Simulation summary

* OsNaOCl$_4$ (space group C2/m): v2-sregTM (remark: doubtful) magnetic moment 0.1 Bohr magnetons per atom
* CrCaO$_3$, (001)-oriented slab, about 8 Å thick, with S for the outermost O: r2SCAN magnetic moment 0.5 Bohr magnetons per atom
* VOF (space group P4$_1$2$_1$2), (100) face, 9.2 Å film: PBEsol magnetic moment 0.7 Bohr magnetons per atom
* Hg$_2$ZnCo$_3$Zr$_3$ (space group Amm2): r2SCAN magnetic moment 0.3 Bohr magnetons per atom
* InAgGd (space group P-62m): MGGAC magnetic moment 2.5 Bohr magnetons per atom
* cubic GaPu$_3$: HSE06 (remark: not the ground state) magnetic moment 4.4 Bohr magnetons per atom
* Ti$_2$TaO$_6$ (space group P-31m), (11-20) face, 5.0 Å film: PBEsol+SOC magnetic moment 0.1 Bohr magnetons per atom
* Ta$_2$NiF$_{12}$ (space group P-1), 2D form, 2 layers: LDA+U magnetic moment 0.1 Bohr magnetons per atom
* CrTi$_2$HfC$_4$ (space group C2/m), (010) face, 6.1 Å film: r2SCAN magnetic moment 0.1 Bohr magnetons per atom
* CuCo$_3$YMg (space group R3m): LAK magnetic moment 0.6 Bohr magnetons per atom
* CuPt$_6$Co$_4$Fe (space group Pmm2): r2SCAN magnetic moment 1.1 Bohr magnetons per atom
* Fe$_4$ZrSi$_2$ (space group P4$_2$/mnm): rVV10 magnetic moment 0.4 Bohr magnetons per atom
* Fe$_2$BaSi$_2$ (space group I4/mmm), (101) face, 15.2 Å film: PBEsol magnetic moment 0.3 Bohr magnetons per atom
* Fe5Sb4 (space group I4/m), (110) surface, 13.1 Å film: PBEsol magnetic moment 1.0 Bohr magnetons per atom
* SnFe$_3$Hf$_2$ (space group P6$_3$/mmc), (10-10) face, 8.8 Å film: PBEsol magnetic moment 0.7 Bohr magnetons per atom
* IrFeLaSi$_2$ (space group I-4m2), (100) face, 10.2 Å film: PBEsol magnetic moment 0.2 Bohr magnetons per atom
* MnFe6Al5 (space group Cmmm), (010) surface, 6.0 Å film: SCAN+rVV10 magnetic moment 1.3 Bohr magnetons per atom
* Cu$_2$PtCo$_2$ (space group Immm), (110) face, 8.4 Å film: r2SCAN magnetic moment 0.8 Bohr magnetons per atom
* Co (space group Fm-3m), (110) surface, 6.1 Å film: PBEsol magnetic moment 1.7 Bohr magnetons per atom
* Cu$_3$NiPt$_2$, (001)-oriented slab, about 11 Å thick (on the ordered crystal's own axes), with Co for the outermost Cu: PBEsol magnetic moment 0.5 Bohr magnetons per atom
* RhCoMgCa$_2$ (space group C2/c): optB88-vdW magnetic moment 0.2 Bohr magnetons per atom
* NiTlO$_3$ (space group Pnma), (100) face, 5.3 Å film: r2SCAN magnetic moment 0.2 Bohr magnetons per atom
* Zn$_2$Au$_3$Ti (space group P4/mmm), (110) face, 10.8 Å film: PBEsol magnetic moment 0.1 Bohr magnetons per atom
* MnSi$_2$ (space group I4/mmm), (001) face, 14.6 Å film: LDA magnetic moment 0.1 Bohr magnetons per atom